DFT results

formula & symmetry & system & method & result \\
\hline
KInBr2 & P21/m & - & r2SCAN+rVV10 & E_form -1.3 eV/atom \\
BeIn4Se7 & C2, No. 5 & - & r²SCAN & compression modulus 33 GPa \\
Ge3Se4 & R-3m & - & optB86b-vdW & density 5.68 g/cm^3; decomposition energy ΔEd (compound minus competing phases) 14 meV per atom; density of states at the Fermi level 0.49 per eV per atom \\
NaRuO3 & Pnma & - & r²SCAN & density 5.38 g/cm^3; decomposition energy ΔEd (compound minus competing phases) 30 meV per atom; cohesive energy per atom 4.56 eV/atom \\
RaNiO3 & P63/mmc & temperature: 300, mass of: Ra, mass: 39.0 & Boltzmann equation in r2SCAN+U, with Ra's mass set to 39 & κl,avg (300 K, BTE, r2SCAN+U, mass of one element modified) 17.21 W/mK; lattice thermal conductivity along the most conductive direction at room temperature from the Boltzmann transport equation (r2SCAN+U, atomic mass of one element changed) 39.99 W/mK; κ_lat along the lowest-conductivity axis (T = 300 K, BTE, r²SCAN+U, mass of one atomic species changed) 5.82 W/mK; max/min anisotropy of κ_lat at room temperature from the r2SCAN+U phonon BTE with mass substitution on one element 6.87; average κL without isotope scattering at room temperature (r2SCAN+U BTE, one element's mass changed) 17.94 W/mK; mean fractional linewidth ⟨Γ/ω⟩ at room temperature from the phonon BTE (r2SCAN+U, one element assigned a different mass) 1.05 % \\
3R-cuprous ferrite & - & - & r2SCAN+U & shear modulus of elasticity 53 GPa; E 142 GPa \\
In6TeO12 & R-3 & temperature: 900, bands: hse06, carriers: electrons, doping: 19 & AMSET without the carriers' screening of phonons (r2SCAN's bands fitted to HSE06's, with spin-orbit coupling) & n-type carrier mobility at 900 K computed with AMSET 21 cm²/Vs; second-best-axis μn at 900 K computed with AMSET 21 cm²/Vs; relative contribution of polar optical phonons to electron scattering in the pure crystal at 900 K 99 %; Fröhlich scattering rate for electrons in the pristine material at 900 K 335.4 per ps; AMSET carrier mobility at an n-type doping level of 10¹⁹ cm⁻³ and T = 900 K 19 cm²/Vs; electron conductivity σn at 900 K (10¹⁹ electrons/cm³, AMSET) 31 S/cm \\
NaCu2SiS2F3 & P-4, No. 81 & - & HSE06 & volume 20 Å³ per atom \\
Na2BaGa2O2N2 & P42/m & - & r²SCAN & magnetic moment 0.0 Bohr magnetons per atom \\
TiBeSi & P6_3/mmc, No. 194 & - & r²SCAN & r2SCAN resistivity of a square wire of width 8 nm at room temperature 29.0 uOhm cm \\
TiW2O6F3 & P3m1, No. 156 & - & GGA-PBEsol & E_form -2.6 eV/atom \\
HfRhBi & Pnma, No. 62 & - & r2SCAN+rVV10 & density 13.03 g/cm^3; decomposition energy ΔEd (compound minus competing phases) 291 meV per atom; cohesive energy per atom 5.47 eV/atom; density of states at the Fermi level 0.34 per eV per atom \\